1. bare m-HfO2(-111) surface, surface O atom (bonded to 3 Hf, and to O of the adsorbate; 0.7 Å below the adsorbate-free surface's top heavy atom) beside adsorbed atomic O, 0.76 nm⁻² coverage: r²SCAN ΔSCF on r²SCAN+rVV10 geometries (remark: its lab check passed, but had no case like this; less sure, as electrons probably drifted into a level that the hole pulls down) core-level O 1s binding energy (from the vacuum level of the adsorbate-free surface, calibrated to one measured line) 537.88 eV, core-level O 1s binding-energy shift (relative to the substrate's own line) 2.40 eV, final-state (screening) part of the O 1s shift (relative to the substrate's own line) 0.40 eV
2. bare α-Al2O3 (0001) substrate, O atom (bonded to C, and to Al of the surface; O-C 1.24 Å, O-surface Al 1.95 Å) of intact adsorbed dicobalt hexacarbonyl tert-butylacetylene, 0.73 nm⁻² coverage: r²SCAN ΔSCF on r²SCAN+rVV10 geometries (remark: its lab check passed, but had no case like this; a bond of the surface opens; less sure, as electrons probably drifted into a level that the hole pulls down) core-level O 1s binding energy (from the vacuum level of the adsorbate-free surface, calibrated to one measured line) 537.75 eV, core-level O 1s binding-energy shift (relative to the substrate's own line) 2.41 eV, final-state (screening) part of the O 1s shift (relative to the substrate's own line) -0.03 eV